MgNbCo₂ (Fm-3m, no. 225) by DFT (PBEsol) -> bulk elastic modulus 172 GPa
BaHgSi (P6₃/mmc, no. 194) by MACE-MPA-0 (machine-learned potential) -> bulk elastic modulus 43 GPa